Relaxed structures from a DFT study of interstitial Fe at the 30° Shockley partial in Ge (Fd-3m)

They can include metastable forms and reference structures, such as a clean host or a free molecule. Learned potentials proposed many of the starting structures, and made any amorphous part.

The defect in the perfect supercell (FeGe576, charge -2, net moment 2 μB), relaxed in r2SCAN:
577
Lattice="20.8635 -19.6703 0 20.8635 19.6703 0 0 0 16.0607" pbc="T T T"
Ge 20.866 -17.213 0.004
Ge 23.182 -16.394 0.005
Ge 16.226 -13.935 0.004
Ge 23.18 -13.936 0.004
Ge 18.543 -13.115 0.005
Ge 25.496 -13.117 0.005
Ge 11.59 -10.658 0.003
Ge 18.542 -10.657 0.004
Ge 25.492 -10.66 0.005
Ge 13.907 -9.837 0.004
Ge 20.859 -9.838 0.005
Ge 27.808 -9.841 0.006
Ge 13.908 -7.379 0.003
Ge 20.859 -7.38 0.003
Ge 27.798 -7.383 0.008
Ge 9.274 -6.559 0.004
Ge 16.224 -6.559 0.004
Ge 23.175 -6.559 0.005
Ge 30.113 -6.57 0.014
Ge 9.275 -4.101 0.002
Ge 16.225 -4.101 0.003
Ge 23.172 -4.101 0.006
Ge 30.103 -4.112 0.001
Ge 37.117 -4.094 0.017
Ge 4.639 -3.28 0.004
Ge 11.591 -3.28 0.004
Ge 18.541 -3.281 0.004
Ge 25.486 -3.28 0.009
Ge 32.407 -3.267 0.045
Ge 4.639 -0.822 0.003
Ge 11.592 -0.823 0.003
Ge 18.544 -0.824 0.003
Ge 25.497 -0.822 0.003
Ge 32.449 -0.81 0.006
Ge 39.417 -0.818 0.005
Ge 0.006 0 0.005
Ge 6.956 -0.002 0.004
Ge 13.909 -0.002 0.004
Ge 20.861 -0.002 0.004
Ge 27.815 -0.001 0.005
Ge 34.772 0 0.007
Ge 6.955 2.456 0.003
Ge 13.91 2.455 0.003
Ge 20.863 2.456 0.003
Ge 27.817 2.457 0.003
Ge 34.771 2.458 0.004
Ge 9.272 3.276 0.004
Ge 16.228 3.273 0.005
Ge 23.18 3.277 0.004
Ge 30.134 3.278 0.004
Ge 37.09 3.278 0.005
Ge 9.272 5.734 0.003
Ge 16.23 5.729 0.005
Ge 23.182 5.734 0.003
Ge 30.135 5.736 0.003
Ge 11.59 6.554 0.005
Ge 18.546 6.553 0.005
Ge 25.499 6.555 0.004
Ge 32.452 6.555 0.004
Ge 11.591 9.012 0.004
Ge 18.547 9.011 0.004
Ge 25.501 9.013 0.003
Ge 13.908 9.838 0.003
Ge 20.865 9.833 0.004
Ge 27.818 9.834 0.004
Ge 20.876 12.291 0.008
Ge 27.821 12.292 0.003
Ge 16.241 13.12 0
Ge 23.191 13.112 0.007
Ge 23.186 15.57 0.002
Ge 18.566 16.394 0.01
Ge 19.704 -16.394 2.012
Ge 19.703 -13.936 2.011
Ge 26.658 -13.936 2.011
Ge 15.066 -13.114 2.012
Ge 22.02 -13.116 2.012
Ge 15.066 -10.657 2.011
Ge 22.018 -10.659 2.011
Ge 28.974 -10.658 2.01
Ge 10.431 -9.837 2.011
Ge 17.383 -9.837 2.012
Ge 24.334 -9.838 2.013
Ge 10.433 -7.379 2.01
Ge 17.383 -7.379 2.01
Ge 24.331 -7.38 2.014
Ge 31.295 -7.379 2.011
Ge 12.749 -6.559 2.011
Ge 19.699 -6.559 2.011
Ge 26.646 -6.56 2.017
Ge 33.614 -6.56 2.004
Ge 5.8 -4.1 2.009
Ge 12.75 -4.101 2.01
Ge 19.698 -4.102 2.011
Ge 26.649 -4.101 2.014
Ge 33.613 -4.103 2.017
Ge 8.116 -3.28 2.011
Ge 15.066 -3.28 2.011
Ge 22.013 -3.28 2.013
Ge 28.966 -3.28 2.017
Ge 35.932 -3.278 2.012
Ge 1.164 -0.821 2.011
Ge 8.116 -0.822 2.01
Ge 15.068 -0.823 2.01
Ge 22.02 -0.823 2.011
Ge 28.975 -0.821 2.011
Ge 35.933 -0.821 2.012
Ge 3.48 -0.001 2.012
Ge 10.432 -0.002 2.011
Ge 17.386 -0.004 2.012
Ge 24.338 -0.001 2.012
Ge 31.291 0.007 2.016
Ge 38.251 -0.001 2.012
Ge 3.479 2.457 2.011
Ge 10.433 2.456 2.01
Ge 17.387 2.453 2.011
Ge 24.34 2.456 2.01
Ge 31.292 2.463 2.013
Ge 38.25 2.457 2.011
Ge 5.796 3.277 2.012
Ge 12.75 3.276 2.011
Ge 19.703 3.276 2.012
Ge 26.657 3.277 2.012
Ge 33.611 3.279 2.013
Ge 12.751 5.734 2.011
Ge 19.705 5.734 2.011
Ge 26.659 5.735 2.011
Ge 33.612 5.736 2.011
Ge 8.112 6.555 2.012
Ge 15.068 6.554 2.011
Ge 22.023 6.554 2.012
Ge 28.975 6.557 2.011
Ge 15.067 9.012 2.009
Ge 22.024 9.012 2.011
Ge 28.977 9.014 2.01
Ge 10.429 9.833 2.012
Ge 17.385 9.834 2.011
Ge 24.341 9.833 2.012
Ge 17.39 12.292 2.011
Ge 24.348 12.291 2.012
Ge 19.709 13.113 2.013
Ge 26.664 13.112 2.012
Ge 19.718 15.571 2.016
Ge 22.032 16.391 2.015
Ge 20.864 -17.214 4.018
Ge 23.181 -16.394 4.019
Ge 16.226 -13.936 4.019
Ge 23.181 -13.936 4.018
Ge 18.543 -13.116 4.02
Ge 25.498 -13.115 4.019
Ge 11.59 -10.657 4.018
Ge 18.542 -10.658 4.018
Ge 25.497 -10.658 4.018
Ge 13.907 -9.837 4.02
Ge 20.858 -9.838 4.02
Ge 27.814 -9.837 4.019
Ge 13.908 -7.379 4.018
Ge 20.855 -7.38 4.019
Ge 27.815 -7.379 4.018
Ge 9.275 -6.559 4.019
Ge 16.224 -6.558 4.019
Ge 23.17 -6.559 4.02
Ge 30.134 -6.559 4.02
Ge 9.274 -4.101 4.018
Ge 16.224 -4.101 4.018
Ge 23.173 -4.101 4.018
Ge 30.135 -4.101 4.019
Ge 37.092 -4.101 4.018
Ge 4.644 -3.28 4.019
Ge 11.591 -3.28 4.019
Ge 18.54 -3.281 4.02
Ge 25.489 -3.28 4.02
Ge 32.453 -3.277 4.021
Ge 4.641 -0.822 4.018
Ge 11.592 -0.823 4.018
Ge 18.545 -0.824 4.018
Ge 25.497 -0.822 4.018
Ge 32.453 -0.819 4.019
Ge 39.412 -0.822 4.018
Ge 0.002 -0.001 4.019
Ge 6.957 -0.001 4.019
Ge 13.909 -0.002 4.019
Ge 20.861 -0.002 4.02
Ge 27.815 -0.001 4.02
Ge 34.772 0 4.02
Ge 6.956 2.456 4.018
Ge 13.91 2.455 4.018
Ge 20.863 2.455 4.018
Ge 27.817 2.457 4.019
Ge 34.772 2.458 4.018
Ge 9.273 3.277 4.019
Ge 16.227 3.275 4.019
Ge 23.18 3.276 4.019
Ge 30.132 3.283 4.02
Ge 37.089 3.277 4.02
Ge 9.273 5.734 4.018
Ge 16.228 5.732 4.017
Ge 23.182 5.734 4.018
Ge 30.134 5.739 4.019
Ge 11.59 6.554 4.019
Ge 18.544 6.555 4.019
Ge 25.499 6.555 4.019
Ge 32.452 6.556 4.02
Ge 11.59 9.012 4.018
Ge 18.546 9.014 4.018
Ge 25.501 9.012 4.018
Ge 13.908 9.832 4.018
Ge 20.864 9.833 4.019
Ge 27.818 9.834 4.019
Ge 13.906 12.29 4.014
Ge 20.869 12.291 4.017
Ge 27.823 12.292 4.018
Ge 16.225 13.111 4.019
Ge 23.187 13.112 4.019
Ge 23.194 15.57 4.018
Ge 18.548 16.39 4.019
Ge 19.704 -16.393 6.027
Ge 19.703 -13.936 6.026
Ge 26.659 -13.936 6.025
Ge 15.066 -13.115 6.027
Ge 22.02 -13.116 6.027
Ge 15.066 -10.657 6.026
Ge 22.018 -10.658 6.025
Ge 28.975 -10.658 6.026
Ge 10.43 -9.837 6.027
Ge 17.383 -9.837 6.027
Ge 24.335 -9.838 6.026
Ge 10.433 -7.379 6.026
Ge 17.383 -7.38 6.026
Ge 24.332 -7.38 6.024
Ge 31.295 -7.38 6.025
Ge 12.749 -6.559 6.027
Ge 19.699 -6.559 6.028
Ge 26.647 -6.56 6.023
Ge 33.616 -6.561 6.028
Ge 5.8 -4.1 6.027
Ge 12.749 -4.101 6.026
Ge 19.699 -4.102 6.026
Ge 26.649 -4.102 6.024
Ge 33.615 -4.104 6.02
Ge 8.116 -3.28 6.027
Ge 15.065 -3.28 6.027
Ge 22.014 -3.28 6.027
Ge 28.966 -3.28 6.024
Ge 35.933 -3.278 6.027
Ge 1.165 -0.822 6.024
Ge 8.116 -0.822 6.025
Ge 15.068 -0.823 6.026
Ge 22.02 -0.822 6.026
Ge 28.975 -0.821 6.026
Ge 35.934 -0.821 6.025
Ge 3.481 -0.001 6.026
Ge 10.432 -0.002 6.027
Ge 17.385 -0.004 6.026
Ge 24.338 -0.001 6.027
Ge 31.291 0.006 6.024
Ge 38.252 -0.001 6.027
Ge 3.479 2.456 6.025
Ge 10.433 2.456 6.025
Ge 17.387 2.453 6.024
Ge 24.34 2.456 6.026
Ge 31.292 2.463 6.024
Ge 38.25 2.457 6.026
Ge 5.796 3.277 6.026
Ge 12.75 3.276 6.026
Ge 19.703 3.276 6.026
Ge 26.657 3.277 6.027
Ge 33.611 3.279 6.027
Ge 12.751 5.733 6.025
Ge 19.705 5.734 6.025
Ge 26.659 5.735 6.026
Ge 33.612 5.736 6.026
Ge 8.112 6.555 6.026
Ge 15.068 6.553 6.025
Ge 22.022 6.554 6.026
Ge 28.975 6.557 6.028
Ge 15.068 9.01 6.024
Ge 22.024 9.012 6.025
Ge 28.976 9.014 6.026
Ge 10.429 9.832 6.026
Ge 17.385 9.833 6.027
Ge 24.341 9.833 6.026
Ge 17.391 12.292 6.024
Ge 24.349 12.291 6.023
Ge 19.71 13.112 6.025
Ge 26.664 13.112 6.026
Ge 19.718 15.57 6.02
Ge 22.033 16.391 6.023
Ge 20.866 -17.213 8.032
Ge 23.183 -16.393 8.034
Ge 16.226 -13.935 8.033
Ge 23.18 -13.936 8.033
Ge 18.543 -13.115 8.034
Ge 25.497 -13.117 8.034
Ge 11.59 -10.658 8.034
Ge 18.543 -10.658 8.033
Ge 25.493 -10.66 8.032
Ge 13.906 -9.837 8.035
Ge 20.86 -9.838 8.034
Ge 27.808 -9.841 8.032
Ge 13.907 -7.379 8.034
Ge 20.859 -7.38 8.033
Ge 27.8 -7.383 8.029
Ge 9.274 -6.558 8.034
Ge 16.224 -6.559 8.035
Ge 23.176 -6.559 8.035
Ge 30.116 -6.571 8.027
Ge 9.274 -4.101 8.034
Ge 16.224 -4.101 8.033
Ge 23.173 -4.101 8.032
Ge 30.104 -4.114 8.037
Ge 37.117 -4.094 8.02
Ge 4.639 -3.28 8.034
Ge 11.591 -3.28 8.035
Ge 18.541 -3.281 8.035
Ge 25.488 -3.28 8.032
Ge 32.408 -3.269 7.994
Ge 4.639 -0.822 8.033
Ge 11.592 -0.823 8.033
Ge 18.544 -0.823 8.033
Ge 25.497 -0.822 8.034
Ge 32.45 -0.811 8.031
Ge 39.418 -0.819 8.031
Ge 0.006 0 8.033
Ge 6.956 -0.002 8.034
Ge 13.908 -0.002 8.035
Ge 20.861 -0.002 8.035
Ge 27.815 -0.001 8.035
Ge 34.773 0 8.033
Ge 6.955 2.456 8.033
Ge 13.909 2.455 8.033
Ge 20.863 2.456 8.033
Ge 27.817 2.457 8.034
Ge 34.771 2.458 8.033
Ge 9.273 3.276 8.034
Ge 16.228 3.272 8.033
Ge 23.18 3.277 8.035
Ge 30.134 3.278 8.036
Ge 37.09 3.277 8.035
Ge 9.272 5.734 8.033
Ge 16.229 5.729 8.03
Ge 23.182 5.734 8.033
Ge 30.135 5.736 8.034
Ge 11.59 6.554 8.034
Ge 18.545 6.553 8.033
Ge 25.499 6.555 8.035
Ge 32.452 6.555 8.035
Ge 11.591 9.012 8.031
Ge 18.547 9.011 8.032
Ge 25.501 9.013 8.033
Ge 13.91 9.836 8.032
Ge 20.865 9.833 8.033
Ge 27.817 9.834 8.035
Ge 13.928 12.296 8.033
Ge 20.877 12.291 8.027
Ge 27.821 12.292 8.033
Ge 16.243 13.119 8.037
Ge 23.191 13.112 8.03
Ge 23.186 15.57 8.033
Ge 18.567 16.394 8.028
Ge 33.636 -4.04 9.949
Ge 19.709 -16.388 10.041
Ge 19.706 -13.932 10.041
Ge 26.654 -13.941 10.041
Ge 15.066 -13.116 10.042
Ge 22.022 -13.114 10.042
Ge 15.066 -10.658 10.041
Ge 22.02 -10.657 10.041
Ge 28.962 -10.667 10.04
Ge 10.43 -9.837 10.042
Ge 17.383 -9.837 10.042
Ge 24.335 -9.838 10.042
Ge 31.275 -9.849 10.033
Ge 10.432 -7.379 10.041
Ge 17.384 -7.38 10.041
Ge 24.334 -7.38 10.042
Ge 31.264 -7.396 10.032
Ge 12.748 -6.559 10.043
Ge 19.7 -6.559 10.042
Ge 26.65 -6.561 10.043
Ge 33.572 -6.593 10.009
Ge 5.798 -4.1 10.041
Ge 12.75 -4.101 10.041
Ge 19.7 -4.102 10.04
Ge 26.641 -4.103 10.039
Ge 8.115 -3.28 10.042
Ge 15.066 -3.28 10.042
Ge 22.016 -3.28 10.042
Ge 28.952 -3.279 10.044
Ge 35.959 -3.255 10.015
Ge 1.163 -0.822 10.04
Ge 8.115 -0.823 10.04
Ge 15.068 -0.823 10.041
Ge 22.02 -0.823 10.041
Ge 28.976 -0.821 10.042
Ge 35.952 -0.802 10.037
Ge 3.479 -0.002 10.042
Ge 10.432 -0.002 10.042
Ge 17.385 -0.003 10.042
Ge 24.338 -0.002 10.042
Ge 31.296 -0.003 10.048
Ge 38.266 0.011 10.04
Ge 3.477 2.455 10.041
Ge 10.432 2.455 10.04
Ge 17.387 2.454 10.04
Ge 24.34 2.456 10.041
Ge 31.293 2.456 10.042
Ge 38.257 2.465 10.041
Ge 5.793 3.273 10.041
Ge 12.749 3.276 10.042
Ge 19.703 3.276 10.042
Ge 26.657 3.277 10.042
Ge 33.611 3.275 10.043
Ge 12.75 5.734 10.04
Ge 19.705 5.734 10.04
Ge 26.658 5.735 10.041
Ge 33.612 5.733 10.041
Ge 8.107 6.547 10.041
Ge 15.071 6.547 10.039
Ge 22.022 6.555 10.042
Ge 28.975 6.556 10.043
Ge 15.072 9.004 10.031
Ge 22.024 9.012 10.04
Ge 28.977 9.013 10.041
Ge 17.389 9.831 10.042
Ge 24.341 9.834 10.042
Ge 17.416 12.289 10.031
Ge 24.346 12.291 10.039
Ge 19.727 13.114 10.036
Ge 26.662 13.112 10.042
Ge 19.709 15.572 10.044
Ge 22.026 16.391 10.043
Ge 20.865 -17.214 12.048
Ge 23.181 -16.394 12.05
Ge 16.227 -13.934 12.049
Ge 23.18 -13.936 12.049
Ge 18.544 -13.114 12.05
Ge 25.496 -13.117 12.05
Ge 11.59 -10.658 12.048
Ge 18.543 -10.657 12.049
Ge 25.494 -10.659 12.049
Ge 13.907 -9.837 12.05
Ge 20.86 -9.837 12.05
Ge 27.81 -9.838 12.05
Ge 13.908 -7.38 12.049
Ge 20.859 -7.38 12.049
Ge 27.815 -7.379 12.049
Ge 9.273 -6.559 12.05
Ge 16.224 -6.559 12.05
Fe 33.927 -5.222 12.042
Ge 9.274 -4.101 12.048
Ge 16.225 -4.101 12.049
Ge 23.172 -4.101 12.049
Ge 37.061 -4.112 12.048
Ge 4.639 -3.28 12.05
Ge 11.59 -3.28 12.05
Ge 18.542 -3.281 12.05
Ge 4.638 -0.823 12.048
Ge 11.591 -0.823 12.048
Ge 18.545 -0.824 12.048
Ge 25.497 -0.823 12.049
Ge 32.473 -0.823 12.049
Ge 39.414 -0.825 12.048
Ge 0.003 -0.002 12.049
Ge 6.955 -0.003 12.049
Ge 13.908 -0.002 12.05
Ge 20.861 -0.002 12.05
Ge 6.953 2.453 12.048
Ge 13.909 2.456 12.048
Ge 20.863 2.455 12.048
Ge 27.817 2.456 12.049
Ge 34.775 2.457 12.049
Ge 9.27 3.272 12.049
Ge 16.227 3.274 12.049
Ge 23.18 3.276 12.05
Ge 30.134 3.278 12.05
Ge 9.267 5.729 12.048
Ge 16.229 5.731 12.048
Ge 23.182 5.734 12.048
Ge 30.135 5.736 12.049
Ge 11.585 6.548 12.05
Ge 18.546 6.554 12.05
Ge 25.499 6.555 12.05
Ge 32.452 6.555 12.05
Ge 11.558 9.005 12.048
Ge 18.549 9.011 12.048
Ge 25.501 9.013 12.048
Ge 13.889 9.774 12.048
Ge 20.866 9.833 12.049
Ge 27.817 9.834 12.05
Ge 13.984 12.206 12.043
Ge 20.875 12.291 12.048
Ge 27.82 12.292 12.048
Ge 16.272 13.093 12.049
Ge 23.189 13.112 12.049
Ge 23.186 15.57 12.048
Ge 18.531 16.385 12.05
Ge 23.175 -6.559 12.05
Ge 30.134 -6.558 12.051
Ge 30.098 -4.101 12.052
Ge 25.487 -3.281 12.05
Ge 32.398 -3.273 12.054
Ge 27.814 -0.002 12.05
Ge 34.789 -0.001 12.051
Ge 37.093 3.279 12.05
Ge 19.709 -16.388 14.058
Ge 19.706 -13.932 14.057
Ge 26.654 -13.941 14.056
Ge 15.066 -13.115 14.058
Ge 22.022 -13.114 14.058
Ge 15.066 -10.658 14.056
Ge 22.019 -10.657 14.057
Ge 28.962 -10.667 14.057
Ge 10.43 -9.837 14.057
Ge 17.383 -9.837 14.058
Ge 24.335 -9.838 14.058
Ge 31.275 -9.848 14.065
Ge 10.433 -7.379 14.056
Ge 17.384 -7.38 14.056
Ge 24.334 -7.38 14.056
Ge 31.262 -7.395 14.068
Ge 12.749 -6.559 14.057
Ge 19.7 -6.559 14.058
Ge 26.65 -6.561 14.057
Ge 33.567 -6.584 14.078
Ge 5.798 -4.1 14.056
Ge 12.75 -4.101 14.056
Ge 19.7 -4.102 14.056
Ge 26.638 -4.103 14.061
Ge 33.636 -4.035 14.149
Ge 8.115 -3.28 14.057
Ge 15.066 -3.28 14.057
Ge 22.016 -3.28 14.059
Ge 28.948 -3.278 14.06
Ge 35.96 -3.254 14.085
Ge 1.162 -0.822 14.056
Ge 8.115 -0.823 14.056
Ge 15.068 -0.823 14.056
Ge 22.02 -0.823 14.056
Ge 28.975 -0.821 14.057
Ge 35.952 -0.801 14.062
Ge 3.479 -0.003 14.057
Ge 10.432 -0.002 14.057
Ge 17.385 -0.003 14.057
Ge 24.337 -0.002 14.058
Ge 31.295 -0.003 14.053
Ge 38.266 0.011 14.058
Ge 3.477 2.454 14.056
Ge 10.432 2.455 14.056
Ge 17.387 2.454 14.056
Ge 24.34 2.456 14.056
Ge 31.293 2.455 14.056
Ge 38.257 2.466 14.057
Ge 5.793 3.273 14.057
Ge 12.749 3.276 14.057
Ge 19.703 3.276 14.057
Ge 26.657 3.277 14.057
Ge 33.611 3.275 14.057
Ge 12.75 5.734 14.057
Ge 19.705 5.734 14.056
Ge 26.659 5.735 14.056
Ge 33.612 5.733 14.056
Ge 8.106 6.548 14.057
Ge 15.071 6.547 14.059
Ge 22.022 6.555 14.057
Ge 28.975 6.556 14.057
Ge 15.071 9.004 14.063
Ge 22.024 9.013 14.056
Ge 28.977 9.013 14.056
Ge 17.388 9.832 14.057
Ge 24.342 9.833 14.057
Ge 17.415 12.29 14.065
Ge 24.346 12.291 14.056
Ge 19.726 13.113 14.062
Ge 26.662 13.112 14.057
Ge 19.709 15.571 14.053
Ge 22.026 16.39 14.056
Ge 13.924 12.3 16.054
